Crystal, Symmetry, System, Functional, Theoretical E_gap [eV]
Au₂YGe₂, I4/mmm, constrained to the YPd₂Ge₂ lattice, hybrid DFT (HSE06), 0.00